Simulation summary

Compound, Case, Theory, Remark, Result
amorphous oxide with a metal composition of In:Ga:Zn = 4:1:1, "In atom (bonded to 6 O; 3.88 Å from the defect) at an O vacancy (charge +2; the missing O was bonded to 4 In; nearest metals In at 2.3 Å, In at 2.3 Å, In at 2.5 Å, In at 2.6 Å and Ga at 3.7 Å)", HSE06 on r²SCAN geometries, "such values missed their lab check, which had only other elements; a learned potential made the glass", quadrupole coupling C_Q of ¹¹⁵In 284 MHz
amorphous indium zinc oxide with an atomic In:Zn ratio of 5:1, "In atom (bonded to 6 O; 3.69 Å from the defect) at interstitial H (charge -1; as H on metal; nearest metals In at 2.0 Å, In at 2.0 Å, In at 2.7 Å, In at 3.1 Å and In at 3.2 Å)", HSE06 on r²SCAN geometries, "such values missed their lab check, which had only other elements; a learned potential made the glass; usually not the lowest form at this charge; includes a lasting rearrangement of the glass; the sign means little, as η is near 1", quadrupole coupling C_Q of ¹¹⁵In -126 MHz
amorphous oxide with a metal composition of In:Ga:Zn = 10:1:1, "In atom (bonded to 6 O; 2.82 Å from the defect) at interstitial H (charge -1; as H on metal; nearest metals In at 1.8 Å, In at 2.1 Å, In at 2.8 Å, In at 2.8 Å and In at 2.8 Å)", LAK on r²SCAN geometries, "such values missed their lab check, which had only other elements; a learned potential made the glass; usually not the lowest form at this charge", quadrupole coupling C_Q of ¹¹⁵In 126 MHz
amorphous indium gallium oxide with an atomic In:Ga ratio of 2:1, "In atom (bonded to 6 O at 2.08 to 2.30 Å), quenched sample no. 2, free of defects", r2SCAN, "such values missed their lab check, which had only other elements; a learned potential made the glass; the sign means little, as η is near 1", quadrupole coupling C_Q of ¹¹⁵In -157 MHz; field-gradient asymmetry η 0.90
amorphous oxide with a metal composition of In:Ga:Zn = 5:1:3, "In atom (neighbours O at 2.04, 2.11, 2.18 and 2.28 Å; H at 1.84 Å; nearest metal Zn at 3.28 Å; 1.84 Å from the defect) at an O vacancy holding one H (charge +1; as H on metal; the missing O was bonded to 2 In, 1 Ga and 1 Zn; nearest metals In at 2.0 Å, In at 2.2 Å, Zn at 2.5 Å, Ga at 2.8 Å and Zn at 3.6 Å)", r2SCAN, "such values missed their lab check, which had only other elements; a learned potential made the glass; the structure isn't a minimum in HSE06", quadrupole coupling C_Q of ¹¹⁵In -204 MHz; field-gradient asymmetry η 0.49
amorphous oxide with a metal composition of In:Ga:Zn = 4:2:3, "In atom (bonded to 5 O; 3.63 Å from the defect) at interstitial H (charge +1; as a hydroxyl; nearest metals Zn at 2.4 Å, Zn at 2.5 Å, Zn at 2.6 Å, In at 2.8 Å and In at 3.6 Å)", LAK on r²SCAN geometries, "such values missed their lab check, which had only other elements; a learned potential made the glass; includes a lasting rearrangement of the glass", quadrupole coupling C_Q of ¹¹⁵In -126 MHz
amorphous oxide with a metal composition of In:Ga:Zn = 3:1:1, "In atom (bonded to 6 O at 2.10 to 2.51 Å), quenched sample no. 4, free of defects", HSE06 on r²SCAN geometries, "such values missed their lab check, which had only other elements; a learned potential made the glass", quadrupole coupling C_Q of ¹¹⁵In 194 MHz
amorphous InGaZnO4 (cooled at 270 K/ps), "In atom (bonded to 6 O at 2.13 to 2.24 Å), defect-free, quenched sample 4", r2SCAN, "such values missed their lab check, which had only other elements; a learned potential made the glass", quadrupole coupling C_Q of ¹¹⁵In -149 MHz; field-gradient asymmetry η 0.41
amorphous oxide with a metal composition of In:Ga:Zn = 3:1:2, "In atom (bonded to 5 O and 1 H; to 6 O without the defect; 1.95 Å from the defect) at an O vacancy holding one H (charge +1; as H on metal; the missing O was bonded to 2 In and 2 Zn; nearest metals Zn at 1.9 Å, In at 2.1 Å, In at 2.9 Å, Zn at 3.1 Å and Ga at 3.1 Å)", r2SCAN, "such values missed their lab check, which had only other elements; a learned potential made the glass", quadrupole coupling C_Q of ¹¹⁵In -169 MHz; field-gradient asymmetry η 0.75
amorphous indium gallium oxide with an atomic In:Ga ratio of 3:1, "In atom (bonded to 6 O at 2.04 to 2.42 Å), quenched sample no. 3, free of defects", HSE06 on r²SCAN geometries, "such values missed their lab check, which had only other elements; a learned potential made the glass", quadrupole coupling C_Q of ¹¹⁵In -296 MHz
amorphous In2O3, "In atom (neighbours O at 2.10, 2.15, 2.20, 2.21, 2.22 and 2.23 Å; nearest metal In at 3.20 Å; 2.76 Å from the defect) at interstitial H (charge +1; as a hydroxyl; nearest metals In at 2.5 Å, In at 2.5 Å, In at 2.6 Å, In at 2.7 Å and In at 2.8 Å)", r2SCAN, "such values missed their lab check, which had only other elements; a learned potential made the glass", quadrupole coupling C_Q of ¹¹⁵In -123 MHz; field-gradient asymmetry η 0.45
amorphous oxide with a metal composition of In:Ga:Zn = 1:3:6, "In atom (bonded to 5 O; 3.85 Å from the defect) at an O vacancy (charge +2; the missing O was bonded to 1 Ga and 3 Zn; nearest metals Zn at 2.2 Å, Ga at 2.5 Å, Zn at 2.6 Å, Zn at 2.7 Å and Zn at 3.4 Å)", r2SCAN, "such values missed their lab check, which had only other elements; a learned potential made the glass; the sign means little, as η is near 1", quadrupole coupling C_Q of ¹¹⁵In 197 MHz; field-gradient asymmetry η 0.94
amorphous In-Ga-Zn oxide (In:Ga:Zn = 1:3:2), "In atom (bonded to 6 O; to 5 O without the defect; 2.30 Å from the defect) at an O vacancy (charge +2; the missing O was bonded to 2 In, 1 Ga and 1 Zn; nearest metals Ga at 2.1 Å, In at 2.3 Å, Zn at 2.5 Å, In at 2.7 Å and Ga at 3.6 Å)", LAK on r²SCAN geometries, "such values missed their lab check, which had only other elements; a learned potential made the glass; includes a lasting rearrangement of the glass; the sign means little, as η is near 1", quadrupole coupling C_Q of ¹¹⁵In -246 MHz
amorphous oxide with a metal composition of In:Ga:Zn = 2:1:1, "In atom (bonded to 5 O at 2.05 to 2.29 Å), quenched sample no. 3, free of defects", LAK on r²SCAN geometries, "such values missed their lab check, which had only other elements; a learned potential made the glass", quadrupole coupling C_Q of ¹¹⁵In 168 MHz
amorphous oxide with a metal composition of In:Ga:Zn = 2:2:1, "In atom (bonded to 5 O at 2.12 to 2.18 Å), quenched sample no. 1, free of defects", HSE06 on r²SCAN geometries, "such values missed their lab check, which had only other elements; a learned potential made the glass", quadrupole coupling C_Q of ¹¹⁵In 313 MHz
amorphous indium zinc oxide with an atomic In:Zn ratio of 2:1, "In atom (bonded to 6 O; 3.92 Å from the defect) at interstitial H (charge +1; as a hydroxyl; nearest metals Zn at 2.4 Å, In at 2.7 Å, In at 2.7 Å, Zn at 2.8 Å and In at 2.9 Å)", LAK on r²SCAN geometries, "such values missed their lab check, which had only other elements; a learned potential made the glass; includes a lasting rearrangement of the glass", quadrupole coupling C_Q of ¹¹⁵In -129 MHz
amorphous In-Ga-Zn oxide (In:Ga:Zn = 1:2:1), "In atom (with a share of the trapped electrons; neighbours O at 2.14, 2.17, 2.23 and 2.61 Å; nearest metal Zn at 2.66 Å; 2.4 Å from the defect) at interstitial H (charge -1; as a hydroxyl; nearest metals Ga at 2.3 Å, In at 2.4 Å, Ga at 2.6 Å, Zn at 2.6 Å and In at 2.6 Å)", r2SCAN, "such values missed their lab check, which had only other elements; a learned potential made the glass; metals trap two of the electrons, and in HSE06 such forms are almost never as stable as charge +1; includes a lasting rearrangement of the glass", quadrupole coupling C_Q of ¹¹⁵In -370 MHz; field-gradient asymmetry η 0.36
amorphous oxide with a metal composition of In:Ga:Zn = 2:1:2, "In atom (bonded to 5 O; 2.68 Å from the defect) at interstitial H (charge -1; as a hydroxyl; nearest metals Zn at 2.6 Å, In at 2.7 Å, In at 2.7 Å, In at 2.8 Å and Zn at 3.0 Å)", HSE06 on r²SCAN geometries, "such values missed their lab check, which had only other elements; a learned potential made the glass; metals trap two of the electrons, and in HSE06 such forms are almost never as stable as charge +1; includes a lasting rearrangement of the glass", quadrupole coupling C_Q of ¹¹⁵In -207 MHz
amorphous oxide with a metal composition of In:Ga:Zn = 5:1:6, "In atom (bonded to 5 O; to 6 O without the defect; 2.45 Å from the defect) at an O vacancy (charge +2; the missing O was bonded to 3 In and 1 Zn; nearest metals In at 2.4 Å, In at 2.5 Å, Zn at 2.7 Å, In at 2.9 Å and Zn at 3.1 Å)", LAK on r²SCAN geometries, "such values missed their lab check, which had only other elements; a learned potential made the glass", quadrupole coupling C_Q of ¹¹⁵In 266 MHz
amorphous indium zinc oxide with an atomic In:Zn ratio of 1:1, "In atom (bonded to 6 O; 3.96 Å from the defect) at an O vacancy (charge 0; the missing O was bonded to 2 In and 2 Zn; nearest metals Zn at 1.6 Å, In at 2.0 Å, Zn at 2.1 Å, In at 2.3 Å and Zn at 3.4 Å)", r2SCAN, "such values missed their lab check, which had only other elements; a learned potential made the glass; it may ionize in a larger cell", quadrupole coupling C_Q of ¹¹⁵In -154 MHz; field-gradient asymmetry η 0.88
amorphous oxide with a metal composition of In:Ga:Zn = 1:1:4, "In atom (bonded to 5 O; 3.93 Å from the defect) at an O vacancy holding one H (charge -1; as H on metal; the missing O was bonded to 1 In and 3 Zn; nearest metals Ga at 1.5 Å, In at 1.8 Å, Zn at 2.5 Å, Zn at 2.6 Å and Zn at 3.3 Å)", r2SCAN, "such values missed their lab check, which had only other elements; a learned potential made the glass; metals trap two of the electrons, and in HSE06 such forms are almost never as stable as charge +1", quadrupole coupling C_Q of ¹¹⁵In -178 MHz; field-gradient asymmetry η 0.04
amorphous oxide with a metal composition of In:Ga:Zn = 3:2:1, "In atom (bonded to 5 O; to 6 O without the defect; 2.25 Å from the defect) at an O vacancy (charge 0; the missing O was bonded to 2 In and 1 Ga; nearest metals In at 1.8 Å, In at 2.3 Å, Ga at 2.6 Å, Ga at 3.0 Å and Ga at 3.3 Å)", LAK on r²SCAN geometries, "such values missed their lab check, which had only other elements; a learned potential made the glass; it may ionize in a larger cell", quadrupole coupling C_Q of ¹¹⁵In -191 MHz
amorphous indium gallium oxide with an atomic In:Ga ratio of 1:2, "In atom (bonded to 5 O; 3.88 Å from the defect) at an O vacancy holding one H (charge +1; as H on metal; the missing O was bonded to 4 Ga; nearest metals Ga at 1.8 Å, Ga at 2.0 Å, Ga at 2.2 Å, Ga at 2.2 Å and Ga at 3.3 Å)", LAK on r²SCAN geometries, "such values missed their lab check, which had only other elements; a learned potential made the glass", quadrupole coupling C_Q of ¹¹⁵In -243 MHz
amorphous indium gallium oxide with an atomic In:Ga ratio of 1:1, "In atom (bonded to 6 O; 3.82 Å from the defect) at interstitial H (charge -1; as a hydroxyl; nearest metals Ga at 2.4 Å, Ga at 2.4 Å, Ga at 2.6 Å, In at 2.9 Å and In at 3.1 Å)", LAK on r²SCAN geometries, "such values missed their lab check, which had only other elements; a learned potential made the glass; it may ionize in a larger cell; metals trap two of the electrons, and in HSE06 such forms are almost never as stable as charge +1; includes a lasting rearrangement of the glass", quadrupole coupling C_Q of ¹¹⁵In -352 MHz